Computed values

Calculations on Li4BeN2 in P63/mmc with r²SCAN yield a magnetic moment of 0.00 μB/atom. Calculations on AgTaS3 in Pnma with r²SCAN yield a magnetic moment of 0.00 μB/atom. Calculations on CrNpS3 in Pnma with r²SCAN yield a highest magnetic moment on any atom of 3.71 μB and a saturation magnetisation μ_0M_s of 0.00 T. Calculations on Rb₃Lu₃Te₂S₄ in P3̄m1 with HSE yield a calculated smallest direct gap of 1.82 eV. With r2SCAN+rVV10, we obtain for NaSr₂Sb in Fm3̄m an E_form of -0.59 eV atom⁻¹. With GGA-PBE, we obtain for Sr₂NCl in R3̄m a magnetic moment of 0.00 μB/atom. Calculations on Cs₁₂Cr₅O₁₆F₇ in R3 with r2SCAN+U yield an E_form of -2.35 eV atom⁻¹. With r²SCAN, we obtain for Ti₃RhPt₂Ge₃ in Imm2 a density ρ of 9.08 g/cm³, an E_coh per atom of 5.59 eV atom⁻¹ and a density of states at the Fermi level of 0.839 per eV per atom. Calculations on LuIr3Be2 in P6/mmm with r²SCAN yield an incompressibility of 192 GPa. With GGA-PBE, we obtain for NbNiAl in Cmcm a calculated bandgap energy of 0.00 eV. Calculations on Ca₄Fe₂Al₂O₁₁ in C2 with r²SCAN yield an E_form of -2.70 eV atom⁻¹. With GGA-PBE, we obtain for PbSe in P4/nmm a density ρ of 8.17 g/cm³, an E_compound − E_competing phases of 189 meV atom⁻¹, an E_coh per atom of 3.16 eV atom⁻¹ and a density of states at the Fermi level of 0.19 per eV per atom. When PbSe (Fm-3m) is measured, the cohesive energy is 523 kJ/mol (heats of formation). When PbSe (rock salt, Fm-3m) is measured, the density is 8.26 g/cm³. With r2SCAN+rVV10, we obtain for Mg₃Cd₂O₄(OH)₂ in P3̄m1 an E_form of -2.02 eV atom⁻¹. With r2SCAN+U, we obtain for Cs₂Cr₂Cl₅F in Cc a density ρ of 3.46 g/cm³ and an E_compound − E_competing phases of 20 meV atom⁻¹. Calculations on Mg(O₂)₂ in I4₁/a with r²SCAN yield an E_form of -0.78 eV atom⁻¹. With r²SCAN, we obtain for Bi₂Si₂O₇ in P1̄ an E_form of -2.24 eV atom⁻¹. Calculations on GdZnTl in P63/mmc with r²SCAN yield an E_form of -0.39 eV atom⁻¹. Calculations on FeTiF₆ in P1̄ with r2SCAN+U yield a spin polarisation of the current along its most favourable direction of 0.0 %, a largest altermagnetic band splitting of 0.00 eV and a mean altermagnetic band splitting of 0.000 eV. With r2SCAN+U+rVV10, we obtain for LiMnSi₂O₆ in C2/c a V/N of 10.4 Å^3/atom. With r2SCAN+U+rVV10, we obtain for NaMnO₂ in Cmc2₁ a density ρ of 4.25 g/cm³ and an E_compound − E_competing phases of 36 meV atom⁻¹. When NaMnO2 (β, Pmmn) is measured, the density is 4.2 g/cm³. With GGA-PBE, we obtain for YOs₂IrB₂ in Cmmm an E_form of -0.45 eV atom⁻¹. Calculations on Ni₇In₂Si₈O₂₆ in P1 (compare: mixture) with GGA-PBEsol yield a GGA-PBEsol atomic volume of 10.11 Å^3/atom, a formation energy calculated with the PBEsol functional of -1.914 eV atom⁻¹ and a highest PBEsol on-site magnetic moment of 1.56 μB. With r2SCAN+rVV10, we obtain for Ba(OH)₂ in I4mm a calculated smallest direct gap of 5.27 eV. Calculations on Cs₃FeSe₂I₂ in Immm with r2SCAN+rVV10 yield a highest magnetic moment on any atom of 3.33 μB and a saturation magnetisation μ_0M_s of 0.00 T. With r²SCAN, we obtain for CaSO4 in I-42m a magnetic moment of 0.00 μB/atom. With r²SCAN, we obtain for TaON in I4₁md a magnetic moment of 0.00 μB/atom. With HSE, we obtain for Tl2HfF6 in P-62m a calculated smallest direct gap of 3.90 eV, a density ρ of 8.25 g/cm³ and an E_compound − E_competing phases of 92 meV atom⁻¹. With r2SCAN+rVV10, we obtain for CsAgO in Cmcm an E_form of -0.84 eV atom⁻¹. Calculations on Cu₃Mn₄IrO₁₂ in P1 with r²SCAN yield a V/N of 9.9 Å^3/atom. With r²SCAN, we obtain for PdTeSe in P3m1 a magnetic moment of 0.00 μB/atom. Calculations on tetragonal BaTiO₃ with r²SCAN yield a magnetic moment of 0.00 μB/atom. With r²SCAN, we obtain for NaRhSn in P4/nmm an E_form of -0.42 eV atom⁻¹.